DFT results

- Mn3Ge in P6_3/mmc, (0001) surface plane, 4.1 Å thick film: SevenNet-l3i5 (machine-learned potential) surface formation energy 1.69 J/m²
- hcp zirconium, (0001) surface plane, 15.5 Å thick film: r2SCAN meta-GGA (remark: doubtful: it includes the strain energy of another functional's geometry) surface formation energy 1.76 J/m² [lab value: Zr (α (hcp), P63/mmc): mean surface energy = 1.9 J/m²]
- Zr3NbC4 in R-3m, (11-20) surface plane, 6.6 Å thick film: DFT (PBE) surface formation energy 3.05 J/m²
- IrSbTe in Pca21, (100) surface, 16.0 Å film: DFT (PBEsol) surface formation energy 1.19 J/m²
- ordered Ge0.5Si0.5O2 in P-42_1m, (100) surface plane, 6.5 Å thick film: DFT (PBEsol) surface formation energy 1.13 J/m²
- face-centered cubic ruthenium metal, (001) surface plane, 7.5 Å thick film: DFT (PBE) surface formation energy 2.96 J/m²
- NiSi in Pmmn, (001) surface, 14.0 Å film: RPBE surface formation energy 1.81 J/m²
- Ga3P2As in I-4m2, (100) surface plane, 5.8 Å thick film: DFT (PBEsol) surface formation energy 0.86 J/m²
- HfN in P63/mmc, (10-10) surface, 5.5 Å film: rVV10 (remark: doubtful: it includes the strain energy of another functional's geometry) surface formation energy 2.16 J/m²
- NiTi2 in Fm-3m, (111) surface plane, 13.5 Å thick film: DFT (PBE) surface formation energy 1.41 J/m²
- In2AlP2Sb in Imm2, (100) surface plane, 10.5 Å thick film: MACE-MPA-0 (machine-learned potential) surface formation energy 0.50 J/m²
- marcasite-type ruthenium diantimonide in Pnnm, (010) surface plane, 6.7 Å thick film: DFT (PBEsol) surface formation energy 1.28 J/m²
- CuPt-type GaAs0.5Sb0.5, (11-20) surface plane, 8.3 Å thick film: DFT-LDA (remark: doubtful: it includes the strain energy of another functional's geometry) surface formation energy 0.65 J/m²
- Ag2CuAl2 in Immm, (010) surface plane, 7.8 Å thick film: SevenNet-l3i5 (machine-learned potential) surface formation energy 1.08 J/m²
- Mg2AsI in R3m, (11-20) surface plane, 8.8 Å thick film: LAK (remark: doubtful: it includes the strain energy of another functional's geometry) surface formation energy 0.36 J/m²
- rutile stannic oxide, (100) surface plane, 4.8 Å thick film: PBE+D3(BJ) (remark: doubtful: it includes the strain energy of another functional's geometry) surface formation energy 1.44 J/m²